DFT results

TiBa<sub>2</sub>S<sub>4</sub> in Pnma was studied in r2SCAN+rVV10, where its theoretical least direct gap equals 2.40 eV.
BiPb<sub>2</sub>SbO<sub>6</sub> in R-3 was studied in hybrid DFT (HSE06), where its theoretical least direct gap equals 3.22 eV.
UOTe in P4/nmm was studied in hybrid DFT (HSE06), where its theoretical least direct gap equals 0.10 eV.
CsNaTiO3 in Cmcm was studied in hybrid DFT (HSE06), where its theoretical least direct gap equals 5.22 eV.
Within hybrid DFT (HSE06), Be<sub>2</sub>SO<sub>4</sub>F<sub>2</sub> in Fdd2 is found to have a theoretical least direct gap of 9.11 eV.
MgKH<sub>3</sub> in R-3 was studied in hybrid DFT (HSE06), where its theoretical least direct gap equals 4.60 eV, its density equals 1.49 g/cm³ and its energy above competing phases equals 68 meV/atom.
Within DFT (r2SCAN), WO3 in I4/mcm is found to have a theoretical least direct gap of 1.05 eV. As measured, WO3 (P21/c) has a smallest direct gap of 3.5 eV (direct optical gap, photoelectrochemical).
HgBiO<sub>2</sub>Br in C2/c was studied in hybrid DFT (HSE06), where its theoretical least direct gap equals 3.00 eV.
Within r2SCAN+U+rVV10, WSiI<sub>2</sub>Cl<sub>5</sub> in P2<sub>1</sub>/m is found to have a theoretical least direct gap of 3.32 eV.
GeH<sub>3</sub>AsO<sub>6</sub> in Pc was studied in r2SCAN+rVV10, where its theoretical least direct gap equals 2.84 eV.
Ga<sub>2</sub>RaCl<sub>8</sub> in I-4 was studied in hybrid DFT (HSE06), where its theoretical least direct gap equals 5.60 eV.
HgSiH<sub>4</sub> in P2<sub>1</sub>/m was studied in hybrid DFT (HSE06), where its theoretical least direct gap equals 3.99 eV.